First-principles data

## cubic strontium dichloride
diffusion Monte Carlo on cohesion (with LDA's fixed nodes) results
cohesive energy by diffusion Monte Carlo: 4.38 eV per atom
experiment: cohesive energy 4.23 eV per atom (heats of formation)

## Na8LiV4Mn3H24 (Pm-3m)
r2SCAN+rVV10 results
density: 2.39 g/cm³
energy above competing phases: 28 meV/atom
cohesive energy: 2.65 eV/atom
states at Fermi level: 0.06 per eV per atom

## Heusler Fe2TiSn (Fm-3m)
DFT (r2SCAN) results
shear modulus: 74 GPa
Young's modulus: 188 GPa

## Mg4Mn3Ga3 (Pmna)
DFT (r2SCAN) results
density: 4.43 g/cm³
energy above competing phases: -3 meV/atom
cohesive energy: 2.68 eV/atom
states at Fermi level: 0.44 per eV per atom